Calculated properties

HSE06+D3 run on monoclinic BiS12Sb7 in Pm finished: theoretical Eg = 1.85 eV
DD-r2SCANH run on C-type La2O3, Ta substitutional on La (Ta_{La}) (site 1 of 2), 1 out of 16 finished: theoretical width of the largest electronic gap close to EF = 4.351 eV, theoretical HOMO-LUMO gap = 0.000 eV, total magnetization of the cell = 2 μ_B, highest spin magnetic moment among all atomic sites = 0.043 μ_B [expt.: La2O3 (C-form, Ia-3): optical gap 5.6 eV (film, onset of strong absorption, UV absorption edge)]
PET-MAD-S 1.6+D3(BJ) (machine-learned potential) run on ZnInAsSe in R3m, (11-20) surface, 12.5 Å film finished: surface energy = 0.60 J/m²
PBEsol run on tetragonal As2CuO2Y2Zn in P-4m2, Ag substitutional on Zn (Ag_{Zn}), 1 out of 4 finished: DOS within ~0.4 eV of EF = 0.246 states/eV per atom
PBEsol+SOC run on Hf2CrN3 in Immm finished: net magnetic moment μ = 0.38 Bohr magnetons per atom
SG4 run on tetragonal Cr2Mn3V in P4/mmm, neutral Mn vacancy (Vac_{Mn}) (next to 4 Cr and 4 V), 24-atom simulation cell finished: DOS within ~0.4 eV of EF = 1.238 states/eV per atom
HSE06 run on La2AuZn4Al3 in P-4m2 finished: DOS within ~0.4 eV of EF = 0.396 states/eV per atom
HISS run on In2AlSb3 in Pmmn, (001) surface, 10.5 Å film finished: DOS within ~0.2 eV of EF = 0.302 states/eV per atom
PET-OMAD-S+D3(BJ) (machine-learned potential) run on rhombohedral HfS3Se3Zr2 in R3 finished: minimum optical phonon frequency ω_min at the Γ point (imaginary modes negative) = 68.69 cm^-1
r2SCAN+rVV10 run on tetragonal BaCo2Si2 in I4/mmm, Ni substitutional on Si (Ni_{Si}), 1 out of 10 (remark: doubtful: this method may have relaxed the cell to another structure than the given one) finished: substitutional energy = 3.14 eV
rMGGAC run on Cr2O6Te, slab model of the (001) surface, around 9 Å in thickness finished: electron affinity χ = 5.96 eV
PBEsol run on cubic Hg2O7Sb2 in Fd-3m, neutral Sb vacancy (V_{Sb}), 44-atom simulation cell finished: DOS within ~0.4 eV of EF = 0.412 states/eV per atom